Q: What does r2SCAN meta-GGA give for cubic GaSb (F-43m) ([100] tensile test under a steady hydrostatic tensile preload of 2 GPa, otherwise free to deform, stress and strain zeroed after preloading)?
A: The shortest Ga-Sb distance (among the unstrained crystal's neighbours, at the highest stress) is 2.92 Å and the longest Ga-Sb distance (among the unstrained crystal's neighbours, at the highest stress) is 2.92 Å.